First-principles data

LAK on r²SCAN geometries gives an O atom (bonded to 2 In and 1 Ga; 2.73 Å from the defect) at interstitial H (charge -1; as H on metal; nearest metals In at 1.9 Å, In at 2.0 Å, Ga at 3.2 Å, Ga at 3.3 Å and Ga at 3.4 Å) in InGaZnO4 (amorphous) (remark: such values missed their lab check; a learned potential made the glass; usually not the lowest form at this charge; includes a lasting rearrangement of the glass) an oxygen-17 quadrupolar coupling C_Q of 5.51 MHz.